Ru$_{3}$Sn (space group Pm-3n, cubic); r²SCAN; density 11.13 g/cm^3; E$_{compound}$ − E$_{competing}$ phases 447 meV/atom; cohesive energy of the solid 5.15 eV atom⁻¹; density of states at the Fermi level 0.89 per eV per atom
AlMnSi (space group P4/nmm, tetragonal); r2SCAN+rVV10; largest atom-resolved magnetic moment 2.18 Bohr magnetons; μ_0M_s 0.59 T; absolute DOS spin polarization at E$_{F}$ 26 %; magnetic energy difference ΔE = E$_{other}$ − E$_{FM}$ (lowest-energy other order) 20 meV per magnetic atom
Ra2AcTaO6 (space group Fm-3m); r2SCANh; calculated electronic band gap 4.9 eV
CoO$_{6}$V$_{2}$ (space group C2, monoclinic); r²SCAN; density 2.17 g/cm^3; E$_{compound}$ − E$_{competing}$ phases 51 meV/atom; cohesive energy of the solid 5.65 eV atom⁻¹
Rb2CoPdF6 (space group Fm-3m); r2SCAN+U; density 5.01 g/cm^3; E$_{compound}$ − E$_{competing}$ phases 4 meV/atom
TlMoO3 (space group P4mm); r²SCAN; density 7.00 g/cm^3; cohesive energy of the solid 4.90 eV atom⁻¹
Br$_{6}$Cs$_{2}$GeSn (space group Pm, monoclinic); r2SCAN+rVV10; magnetization M 0.0 Bohr magnetons per atom
Li3VO4 (space group Pmn21); r²SCAN; Bader charge on O -1.24 e
MnS$_{4}$Sb$_{2}$ (space group Pnma, orthorhombic); r2SCAN+rVV10; ΔH$_{f}$ -0.5 eV atom⁻¹
C$_{2}$InN$_{4}$Tl (space group I-42d, tetragonal); r2SCAN+rVV10 (remark: the crystal is unstable); negative of the reaction energy for O$_{2}$ uptake 6.94 eV per molecule
CaCu$_{2}$S$_{2}$ (space group P-3m1, trigonal); r²SCAN; density 4.50 g/cm^3; E$_{compound}$ − E$_{competing}$ phases 17 meV/atom; cohesive energy of the solid 4.26 eV atom⁻¹
AcCl$_{2}$F (space group P6$_{3}$/mmc, hexagonal); rev-vdW-DF2; ΔH$_{f}$ -3.2 eV atom⁻¹
CuSnY (space group P3m1, trigonal); r²SCAN; G 48 GPa; modulus of elasticity 120 GPa
CuGe$_{2}$Mn$_{5}$O$_{12}$ (space group P1, triclinic); r²SCAN; density 5.56 g/cm^3; E$_{compound}$ − E$_{competing}$ phases 55 meV/atom; cohesive energy of the solid 4.93 eV atom⁻¹
Rb2PdO2 (space group Immm); r2SCAN+rVV10; density 5.87 g/cm^3; E$_{compound}$ − E$_{competing}$ phases -69 meV/atom; cohesive energy of the solid 3.54 eV atom⁻¹
CaNi5Ge3 (space group Cmcm); r²SCAN; magnetization M 0.0 Bohr magnetons per atom